Calculated properties

According to vdW-DF2, NaTlHg2Sb2 (P-3m1, trigonal) has a shear modulus (Hill average) of 6.44 GPa, a Young's modulus (Hill average) of 17.40 GPa, an elastic constant C11 of 45.71 GPa, an elastic constant C12 of 27.02 GPa, an elastic constant C13 of 9.59 GPa and an elastic constant C33 of 18.69 GPa. According to PET-OMat-S (machine-learned potential), Al3Y3AgCuZn (P-6, hexagonal) has a shear modulus (Hill average) of 36.93 GPa, a Young's modulus (Hill average) of 95.37 GPa, an elastic constant C11 of 115.5 GPa, an elastic constant C12 of 41.61 GPa, an elastic constant C13 of 67.63 GPa and an elastic constant C33 of 102.1 GPa. According to PBEsol, MgSbF5 (P-1, triclinic) (with the lattice vectors of MgAuF5) has a shear modulus (Hill average) of 13.62 GPa, a Young's modulus (Hill average) of 35.91 GPa, a Poisson's ratio (Hill average) of 0.318, a longitudinal speed of sound in a polycrystal of 3.514 km/s, a transverse speed of sound in a polycrystal of 1.815 km/s and an elastic Debye temperature of 252.1 K. At the SevenNet-0 (machine-learned potential) level, Ag2AlBiO4 (P2/m, monoclinic) shows a shear modulus (Hill average) of 32.02 GPa, a Young's modulus (Hill average) of 87.31 GPa, a Poisson's ratio (Hill average) of 0.363, a longitudinal speed of sound in a polycrystal of 4.521 km/s, a transverse speed of sound in a polycrystal of 2.094 km/s and an elastic Debye temperature of 286.9 K. At the SevenNet-0 (machine-learned potential) level, Mn3Fe2Co2 (R3m) shows a shear modulus (Hill average) of 86.94 GPa, a Young's modulus (Hill average) of 235.2 GPa, an elastic constant C11 of 416.7 GPa, an elastic constant C12 of 175.7 GPa, an elastic constant C13 of 183.2 GPa and an elastic constant C33 of 483.3 GPa. At the MACE-MPA-0 (machine-learned potential) level, Cd3Y3RhCuZn (P-62c) shows a shear modulus (Hill average) of 28.20 GPa, a Young's modulus (Hill average) of 74.65 GPa, an elastic constant C11 of 103.9 GPa, an elastic constant C12 of 45.95 GPa, an elastic constant C13 of 62.73 GPa and an elastic constant C33 of 84.36 GPa. At the rVV10 level, Co2Ga2Se5 (P-3m1) shows a shear modulus (Hill average) of 22.06 GPa, a Young's modulus (Hill average) of 57.11 GPa, an elastic constant C11 of 104.1 GPa, an elastic constant C12 of 36.32 GPa, an elastic constant C13 of 21.59 GPa and an elastic constant C33 of 64.84 GPa. At the PET-OMat-S (machine-learned potential) level, B2 VRu shows a shear modulus (Hill average) of 68.56 GPa, a Young's modulus (Hill average) of 186.8 GPa, an elastic constant C11 of 285.0 GPa, an elastic constant C12 of 197.5 GPa, an elastic constant C44 of 92.66 GPa and a Poisson's ratio (Hill average) of 0.363. According to MACE-MPA-0 (machine-learned potential), Ca2CdO3 (Immm, orthorhombic) has a shear modulus (Hill average) of 59.70 GPa, a Young's modulus (Hill average) of 150.7 GPa, a Poisson's ratio (Hill average) of 0.262, a longitudinal speed of sound in a polycrystal of 6.215 km/s, a transverse speed of sound in a polycrystal of 3.528 km/s and an elastic Debye temperature of 485.9 K. At the PET-OMat-S (machine-learned potential) level, IrRhNi4Al6 (I4mm) shows a shear modulus (Hill average) of 59.91 GPa, a Young's modulus (Hill average) of 161.0 GPa, an elastic constant C11 of 288.6 GPa, an elastic constant C12 of 66.77 GPa, an elastic constant C13 of 157.7 GPa and an elastic constant C33 of 206.9 GPa. According to MACE-MPA-0 (machine-learned potential), MnRu4Si3 (I4/mmm, tetragonal) has a shear modulus (Hill average) of 133.0 GPa, a Young's modulus (Hill average) of 341.6 GPa, a highest zone-centre vibration of the computed cell of 375.8 cm⁻¹, a Poisson's ratio (Hill average) of 0.284, a longitudinal speed of sound in a polycrystal of 7.075 km/s and a transverse speed of sound in a polycrystal of 3.886 km/s. According to PET-OMat-S (machine-learned potential), RuPdSb (F-43m, cubic) has a shear modulus (Hill average) of 44.98 GPa, a Young's modulus (Hill average) of 122.6 GPa, an elastic constant C11 of 213.9 GPa, an elastic constant C12 of 116.1 GPa, an elastic constant C44 of 42.52 GPa and a Poisson's ratio (Hill average) of 0.363. At the PBEsol level, Li2HgSiS3Se (Cm, monoclinic) shows a shear modulus (Hill average) of 17.23 GPa, a Young's modulus (Hill average) of 45.58 GPa, a Poisson's ratio (Hill average) of 0.323, a longitudinal speed of sound in a polycrystal of 3.997 km/s and a transverse speed of sound in a polycrystal of 2.044 km/s. According to PET-OMat-S (machine-learned potential), Mg4MnSe4Te (I-4, tetragonal) has a shear modulus (Hill average) of 14.09 GPa, a Young's modulus (Hill average) of 38.12 GPa, an elastic constant C11 of 58.55 GPa, an elastic constant C12 of 32.82 GPa, an elastic constant C13 of 37.68 GPa and an elastic constant C33 of 53.99 GPa. At the GFN1-xTB (tight binding) level, Ga5AlN6 (Pmm2) shows a shear modulus (Hill average) of 54.05 GPa, a Young's modulus (Hill average) of 137.0 GPa, a Poisson's ratio (Hill average) of 0.267, a Vickers hardness (empirical estimate) of 8.161 GPa, a longitudinal speed of sound in a polycrystal of 5.853 km/s and a transverse speed of sound in a polycrystal of 3.299 km/s. At the PET-OMat-S (machine-learned potential) level, SrMg2Zn2 (I4/mmm, tetragonal) shows a shear modulus (Hill average) of 12.43 GPa, a Young's modulus (Hill average) of 33.07 GPa, an elastic constant C11 of 38.00 GPa, an elastic constant C12 of 35.02 GPa, an elastic constant C13 of 22.15 GPa and an elastic constant C33 of 57.71 GPa. At the PBEsol level, BaAgNaSe2 (Cmme) shows a shear modulus (Hill average) of 16.79 GPa, a Young's modulus (Hill average) of 43.94 GPa, a Poisson's ratio (Hill average) of 0.309, a longitudinal speed of sound in a polycrystal of 3.329 km/s and a transverse speed of sound in a polycrystal of 1.752 km/s. According to PET-OMAD-S (machine-learned potential), Na2AgBiS4 (P-42c) (P-4 order with 67% unlike pairs) has a shear modulus (Hill average) of 7.07 GPa, a Young's modulus (Hill average) of 19.71 GPa, a highest zone-centre vibration of the computed cell of 308.6 cm⁻¹, a Poisson's ratio (Hill average) of 0.394, a longitudinal speed of sound in a polycrystal of 3.287 km/s and a transverse speed of sound in a polycrystal of 1.376 km/s. At the N12 level, LiBa2CuO4 (P4/mmm, tetragonal) (with the lattice vectors of LiSr2CuO4) shows a shear modulus (Hill average) of 68.49 GPa, a Young's modulus (Hill average) of 180.3 GPa, an elastic constant C11 of 266.4 GPa, an elastic constant C12 of 94.04 GPa, an elastic constant C13 of 125.5 GPa and an elastic constant C33 of 247.2 GPa. At the PET-OMat-S (machine-learned potential) level, Ta2W3Mo2 (R-3m, rhombohedral) shows a shear modulus (Hill average) of 103.0 GPa, a Young's modulus (Hill average) of 272.2 GPa, an elastic constant C11 of 387.2 GPa, an elastic constant C12 of 185.2 GPa, an elastic constant C13 of 190.6 GPa and an elastic constant C33 of 371.7 GPa. According to PET-MAD-S 1.6 (machine-learned potential), PbSnGePAs (P1) has a shear modulus (Hill average) of 12.87 GPa, a Young's modulus (Hill average) of 35.21 GPa, a Poisson's ratio (Hill average) of 0.368, a longitudinal speed of sound in a polycrystal of 3.150 km/s, a transverse speed of sound in a polycrystal of 1.439 km/s and an elastic Debye temperature of 161.0 K. According to MACE-MPA-0 (machine-learned potential), MoRuGe (P-6m2) has a shear modulus (Hill average) of 62.84 GPa, a Young's modulus (Hill average) of 176.4 GPa, an elastic constant C11 of 441.6 GPa, an elastic constant C12 of 350.4 GPa, an elastic constant C13 of 171.5 GPa and an elastic constant C33 of 481.0 GPa. According to MACE-MPA-0 (machine-learned potential), W2N (P-31m) has a shear modulus (Hill average) of 87.78 GPa, a Young's modulus (Hill average) of 238.5 GPa, an elastic constant C11 of 378.3 GPa, an elastic constant C12 of 210.9 GPa, an elastic constant C13 of 250.0 GPa and an elastic constant C33 of 350.1 GPa. As measured, W2N (fcc, Fm-3m) has a Young's modulus of 295 GPa (film, 298 K, nanoindentation). According to EAM (force field), Fe13Co2 (C2/m, monoclinic) has a shear modulus (Hill average) of 77.74 GPa, a Young's modulus (Hill average) of 203.2 GPa, a Poisson's ratio (Hill average) of 0.307, a longitudinal speed of sound in a polycrystal of 5.896 km/s, a transverse speed of sound in a polycrystal of 3.112 km/s and an elastic Debye temperature of 457.1 K. According to PET-OMat-S (machine-learned potential), Mn2Co3Al (Cmmm, orthorhombic) has a shear modulus (Hill average) of 93.47 GPa, a Young's modulus (Hill average) of 241.6 GPa, a Poisson's ratio (Hill average) of 0.292, a longitudinal speed of sound in a polycrystal of 6.491 km/s, a transverse speed of sound in a polycrystal of 3.518 km/s and an elastic Debye temperature of 517.9 K. According to EAM (force field), AgCu7 (P2/m, monoclinic) has a shear modulus (Hill average) of 21.63 GPa, a Young's modulus (Hill average) of 60.57 GPa, a Poisson's ratio (Hill average) of 0.400, a longitudinal speed of sound in a polycrystal of 3.797 km/s, a transverse speed of sound in a polycrystal of 1.551 km/s and an elastic Debye temperature of 223.7 K. At the SevenNet-0 (machine-learned potential) level, Ti5In3 (P63/mcm, hexagonal) shows a shear modulus (Hill average) of 21.62 GPa, a Young's modulus (Hill average) of 60.48 GPa, an elastic constant C11 of 129.5 GPa, an elastic constant C12 of 88.08 GPa, an elastic constant C13 of 82.14 GPa and an elastic constant C33 of 129.2 GPa. At the r2SCAN level, ordered GaSb0.25As0.75 (P63mc, hexagonal) (with the lattice vectors of Ga4SbP3) shows a shear modulus (Hill average) of 45.24 GPa, a Young's modulus (Hill average) of 117.6 GPa, an elastic constant C11 of 164.3 GPa, an elastic constant C12 of 72.90 GPa and an elastic constant C13 of 53.13 GPa. According to PET-OMat-S (machine-learned potential), Ti8NiCd3 (P4/mmm, tetragonal) has a shear modulus (Hill average) of 38.39 GPa, a Young's modulus (Hill average) of 101.0 GPa, an elastic constant C11 of 169.0 GPa, an elastic constant C12 of 27.77 GPa, an elastic constant C13 of 76.87 GPa and an elastic constant C33 of 120.0 GPa. According to PBEsol, Sr2SnO2S2 (C2/m) has a shear modulus (Hill average) of 30.64 GPa, a Young's modulus (Hill average) of 79.42 GPa, a Poisson's ratio (Hill average) of 0.296, a longitudinal speed of sound in a polycrystal of 4.733 km/s and a transverse speed of sound in a polycrystal of 2.548 km/s. According to PET-OMat-S (machine-learned potential), B2Al5As4P3 (R3m, rhombohedral) has a shear modulus (Hill average) of 45.45 GPa, a Young's modulus (Hill average) of 114.9 GPa, an elastic constant C11 of 137.5 GPa, an elastic constant C12 of 48.29 GPa, an elastic constant C13 of 44.92 GPa and an elastic constant C33 of 186.4 GPa. At the MACE-MPA-0 (machine-learned potential) level, Pb4SnSe2Te3 (R3m, rhombohedral) shows a shear modulus (Hill average) of 20.57 GPa, a Young's modulus (Hill average) of 52.62 GPa, an elastic constant C11 of 65.83 GPa, an elastic constant C12 of 22.60 GPa, an elastic constant C13 of 30.86 GPa and an elastic constant C33 of 56.74 GPa.